| crystal | case | functional | remark | ΔBE(Hf 4f7/2) vs. the substrate peak [eV] |
|---|---|---|---|---|
| fluorinated monoclinic HfO2(-111), with 18.3 F per nm² | surface Hf atom (bonded to 3 O and 5 F, and to N of the adsorbate; 1.6 Å below the adsorbate-free surface's top heavy atom) beside intact adsorbed Hf(NMe2)4, coverage 0.76 per nm² | PBEsol ΔSCF on r2SCAN+rVV10 geometries | its lab check passed, but had no case like this; the surface is metastable, as it has a lower form; a bond of the surface opens; less sure for a transition metal in a compound | 1.24 |